With r2SCAN with half a core hole, we obtain for an O atom (neighbours Zn at 1.96 Å (which has 4 O), Zn at 1.98 Å (4 O), Zn at 2.00 Å (4 O), Zn at 2.00 Å (4 O)) in amorphous ternary oxide containing indium and zinc in a mole ratio of 1 to 3 (pristine, quenched model 4, 1 eV broadening, energies calibrated against the measured ZnO peak) (remark: not checked against measurements; a learned potential made the glass) a peak cross-section of the O K-edge absorption (1st of 4 peaks) of 1.16 Mb, a peak cross-section of the O K-edge absorption (2nd of 4 peaks) of 1.10 Mb, a peak cross-section of the O K-edge absorption (3rd of 4 peaks) of 0.52 Mb and a peak cross-section of the O K-edge absorption (4th of 4 peaks) of 0.42 Mb.
With rev-vdW-DF2 on r2SCAN+rVV10 geometries, we obtain for the reaction Si-H + H2S → Si-SH + H2 of one molecule with one Si-H bond in hydrogenated a-SiCN containing 39 atom % H (Si36N22C28H54 supercell) (reaction at Si having 1 Si–H, 1 Si–N and 2 Si–C bonds, cleaving a representative 1.5 Å bond to H that is coordinated to 1 Si) (remark: barely checked against measurements; the glass is a bond-switching model; probably about 0.2 eV too low, to judge by coupled cluster on molecules) a transition-state energy (relative to the free gas and the empty glass) of 1.63 eV and an activation barrier (from the molecule's lowest state beside the bond) of 2.09 eV.
Calculations on TiBr4 adsorbate on a hydroxylated α-Al2O3(0001) surface with a bridging OH coverage of 15.3 per nm² (non-dissociative adsorption, θ = 0.73 nm⁻²) with r2SCAN+rVV10 yield a shortest bond from adsorbate Ti to surface O of 2.12 Å, a shortest hydrogen bond (O-H···Br, from the surface's H to the acceptor) of 2.27 Å and a largest change in Br-Ti bond length on adsorption of 0.337 Å.
With B2GP-PLYP-D3(BJ)//ωB97X-D3(BJ), we obtain for the gas-phase electron-impact dissociative ionization e + ClNO → NCl⁺ + O + 2e (remark: not checked against measurements) a thermochemical threshold energy at 0 K of 16.04 eV.
With ωB97M-V/SMD//B3LYP-D4 with 12 explicit outer waters, we obtain for the aqueous equilibrium [La(H2O)9]³⁺ + C2H4O7P2⁴⁻ ⇌ [La(C2H4O7P2)(H2O)5]⁻ + 4 H2O (ligand, in any protonation state: 1-hydroxyethane-1,1-diphosphonate) (remark: this method missed its lab check; the method's mean absolute error on like measurements is 1.8 log units) a log10 of the binding constant at 25 °C of 12.8 and a standard Gibbs energy of reaction at 25 °C of -72.9 kJ/mol.
Calculations on gaseous HfH3Cl⁺ (doublet, rearranged, cation of: chlorotrihydridohafnium) with ωB97X-D3(BJ) yield a shortest Hf-H distance of 1.800 Å and a Hf-Cl distance of 2.240 Å.
Calculations on the reaction Rh(cod)(Cp)* → Rh(Cp)* + cod* on Rh(111) (cod: 1,5-cyclooctadiene) with harmonic transition-state theory on r2SCAN+rVV10//rev-vdW-DF2 (remark: the same calculation in rev-vdW-DF2 missed its lab check on barriers; DFT didn't follow the whole path; the slab's lower magnetic state isn't used) yield a log10 of the forward rate constant in s⁻¹ (200 °C) of -4.1, a log10 of the forward rate constant in s⁻¹ (300 °C) of -1.0, a log10 of the forward rate constant in s⁻¹ (400 °C) of 1.2, a log10 of the backward rate constant in s⁻¹ (300 °C, per site at unit coverages) of -14.3 and a log10 of the reaction probability per collision from the gas (300 °C) of -2.0.
Calculations on Ruddlesden-Popper Sr2SnO4 (stress-free, space group P42/ncm, the ideal Ruddlesden-Popper cell's axes a ≤ b, single domain at 0 K and fixed strain) with r2SCAN+rVV10 with PBEsol's Born charges and ε∞ (remark: not checked against measurements) yield a permittivity between fields of ±1 MV/cm (along b) of 16.5, a polarization induced by 1 MV/cm (along b) of 1.37 μC/cm² and an energy density stored at 1 MV/cm (along b) of 0.69 J/cm³.
With r2SCAN, we obtain for interstitial F next to interstitial H in monoclinic ZrO2 (space group P21/c) (charge +1, C1 symmetry, local vibrational mode: the highest of 2, mainly a stretch of O-H) a share of the mode's kinetic energy (on the defect's H) of 0.94 and a share of the mode's kinetic energy (on an O 0.97 Å from the defect's H) of 0.06.
With transition-state theory on r2SCAN+rVV10, we obtain for the reaction [C2H3O2]* + Hf(NEtMe)4 → NEtMe* + [C2H3O2]Hf(NEtMe)3 (Hf(NEtMe)4 = tetrakis(ethylmethylamido)hafnium) at a full inhibitor layer of acetic acid (bound by AcOH + OH* → C2H3O2* + H2O; 3.4 per nm²), less one molecule per cell, on a-SiO2 slab with 4.1 surface OH per nm² (lateral cell area 1.45 nm², under 10 Pa of gas) (remark: not checked against measurements; from a constrained structure, not a true saddle; one patch of a glass that a learned potential made; the slab has a lower form; with estimated vibrations) a log10 of the prefactor of the reaction from the adsorbed state in s⁻¹ (250 °C) of 13.1 and a log10 of the rate constant of the reaction from the adsorbed state in s⁻¹ (250 °C) of 6.8.
With PBE0-D3(BJ), we obtain for the gas-phase reaction InMe2(OiPr) + H2O → InMe2(OH) + iPrOH a magnitude of the transition state's imaginary frequency of 748 cm-1, a O-H distance in the transition state (breaking bond) of 1.193 Å, a In-O distance in the transition state (breaking bond) of 2.198 Å, a O-H distance in the transition state (forming bond) of 1.231 Å and a In-O distance in the transition state (forming bond) of 2.228 Å.
With CCSD(T)//ωB97X-D3(BJ), we obtain for the gas-phase electron-impact dissociative ionization e + IrF3(OH) → IrF2(OH)⁺ + F + 2e (remark: not checked against measurements) a thermochemical threshold energy at 0 K of 13.50 eV.
Calculations on the reaction Ru(acac)* + O* → Ru* + CH3C(O)2CHC(CH3)O* on Ru(10-11) (acac: acetylacetonate) with harmonic transition-state theory on optB88-vdW//rev-vdW-DF2 (remark: the same calculation in rev-vdW-DF2 missed its lab check on barriers; the saddle is only one stage's, and another may be higher; the barrier may be too low, as DFT didn't follow the whole path; DFT didn't follow the whole path; the saddle is mainly another motion than the bond's breaking) yield a log10 of the backward rate constant in s⁻¹ (300 °C, per site at unit coverages) of 3.3.
With ωB97M-V/SMD//B3LYP-D4, we obtain for the fourth transition state in the aqueous cleavage of the Si-O bond of Si(OH)F2-OSiH3 (a cluster model of SiO2) by two HF (3 further explicit waters, etchant at 1 mol/L, its parts already together, associative path; at this point: Si-F forms and H transfer) a Si-O Wiberg bond order (bond to the leaving group) of 0.65, an intrinsic atomic orbital charge on the central Si of 1.99 e, an intrinsic atomic orbital charge on the leaving O of -1.04 e and a Si-F Wiberg bond order (forming bond) of 0.18.
With RPBE//rev-vdW-DF2, we obtain for the reaction NbCl5(g) + 2 SiCl4(g) + 13/2 H2(g) → NbSi2(s) + 13 HCl(g) (remark: this method missed its lab check, putting depositions too far uphill) an electronic reaction energy of 7.19 eV, a reaction free energy with each gas at 1 bar (200 °C) of 4.58 eV, a reaction free energy with each gas at 1 bar (300 °C) of 4.03 eV and a reaction free energy with each gas at 1 bar (400 °C) of 3.49 eV.
With HSE06 on r2SCAN geometries, we obtain for an In atom (bonded to 6 O; 2.63 Å from the defect) at interstitial H (charge +1; as a hydroxyl; nearest metals In at 2.5 Å, In at 2.6 Å, Ga at 2.6 Å, In at 2.6 Å and In at 2.7 Å) in amorphous In-Ga oxide (In:Ga = 2:1) (remark: such values missed their lab check, which had only other elements; a learned potential made the glass) a quadrupole coupling C_Q of ¹¹⁵In of -140 MHz.
Calculations on rutile TiO2 ((100) film strained 50% of the way to the lattice of IrO2, space group Pnn2) with PBEsol (remark: not checked against measurements; functionals give different space groups) yield a lowest zone-center optical phonon (24-atom cell, no LO-TO splitting) of 66 cm-1 and a highest zone-center optical phonon (24-atom cell, no LO-TO splitting) of 810 cm-1.
With r2SCAN, we obtain for interstitial O in a stack of monoclinic HfO2(010) between Mo(110) electrodes with 5.6 more O per nm² (in monoclinic HfO2, 3.8 Å from the outermost electrode plane at interface 1, 9.4×10¹³ cm⁻²) (remark: one site in one model; the defect moves or rebonds away from this site) a number of Bader electrons that the electrode gains from the defect of -0.96, a Bader charge of the O atom of -1.34 e and a length of the O atom's shortest bond, to Hf of 2.07 Å.
Calculations on a P_i center in cubic nickel disilicide (space group Fm-3m) with r2SCAN (remark: the real crystal may never be dilute in its defects) yield a relaxation volume (192-site supercell) of 23.4 Å³, a distance from the defect atom to the nearest Ni atom of 2.12 Å and a Bader charge of the P defect atom of -1.47 e.
Calculations on the reaction O-H* + HfCl4 → O-HfCl3* + HCl on amorphous WO3 with an OH density of 4.1 nm⁻², as a model of native W oxide (A = 1.46 nm² per cell) with optB88-vdW//r2SCAN+rVV10 (remark: r2SCAN+rVV10 missed its lab check on barriers; one patch of a glass that a learned potential made) yield an activation barrier (from the adsorbed state) of 0.43 eV and a transition-state energy (relative to the separated reactants) of -0.79 eV.
With transition-state theory on rev-vdW-DF2//r2SCAN+rVV10, we obtain for the reaction [C6H5N]H* + Ru(EtCp)2 → [C6H5N]Ru(EtCp)* + EtCpH (Ru(EtCp)2 = bis(ethylcyclopentadienyl)ruthenium) at a full inhibitor layer of aniline (bound by aniline + OH* → C6H6N* + H2O; 3.6 per nm²) on OH-terminated wz-CoO(0001), 5.7 bridge-bonded OH per nm², a model for cobalt's native oxide (lateral cell area 1.40 nm², under 10 Pa of gas) (remark: not checked against measurements; from a constrained structure, not a true saddle; the final products' energy is unknown; this method nearly closes the oxide's gap; with estimated vibrations) a log10 of the net rate per site in s⁻¹, ignoring competing reactions (150 °C) of -57.9, a log10 of the net rate per site in s⁻¹, ignoring competing reactions (250 °C) of -47.0 and a log10 of the net rate per site in s⁻¹, ignoring competing reactions (350 °C) of -39.6.
With transition-state theory on optB88-vdW//r2SCAN+rVV10, we obtain for the reaction SiMe2(nBu)(NMe2) → C8H20NSi* + H* (by C-H scission, with the H going to the surface's N; SiMe2(nBu)(NMe2) = butyl(dimethylamino)dimethylsilane) on clean (100) surface of TiN (lateral cell area 1.16 nm², under 10 Pa of gas) (remark: r2SCAN+rVV10 missed its lab check on sticking probabilities; crowded by its periodic images; with estimated vibrations) a log10 of the rate constant of the reaction from the adsorbed state in s⁻¹ (250 °C) of 1.9.
With LAK on r2SCAN geometries, we obtain for an O atom (neighbours Ga at 1.86 Å (which has 3 O), Ga at 1.89 Å (4 O), Ga at 2.00 Å (4 O); 2.86 Å from the defect) at an O vacancy (charge +1; the missing O was bonded to 1 In and 2 Ga; nearest metals Ga at 1.5 Å, Ga at 2.1 Å, In at 2.2 Å, Ga at 3.4 Å and Ga at 3.4 Å) in amorphous In-Ga oxide (In:Ga = 1:2) (remark: a learned potential made the glass; this form is never the stable one in HSE06) a net s spin on the atom (in its PAW sphere) of 0.004 electrons and a net p spin on the atom (in its PAW sphere) of 0.078 electrons.
Calculations on gaseous Co(C2H4)⁻ (triplet, anion of: (ethylene)cobalt) with B2GP-PLYP-D3(BJ)//ωB97X-D3(BJ) (remark: the singlet is spin-contaminated, so the true gap may differ much; a ground state's spin is unsure) yield an electronic energy of the singlet relative to the triplet of -0.16 eV.